First-principles data

r2SCAN-L gives InAl4P2Sb3 (Cm) (remark: doubtful) an electron effective mass of 0.36 m_e. HSE predicts that Mg2Ca2AsS2Cl (Imm2) has an electron effective mass of 0.25 m_e. optPBE-vdW gives Al4GaAs3P2 (R3m) an electron effective mass of 0.16 m_e. GGA-PBEsol gives Al5P4As (I-4) (remark: doubtful) an electron effective mass of 0.32 m_e. rMGGAC gives InSeF (P6_3mc) an electron effective mass of 0.13 m_e. r2SCAN+SOC gives Ag2PtF6 (R-3) (remark: doubtful) an electron effective mass of 4.06 m_e. LDA predicts that Ag3NaSiSe4 (P-43m) has an electron effective mass of 0.41 m_e. r²SCAN predicts that AuNa2Br (Fm-3m) has an electron effective mass of 0.28 m_e.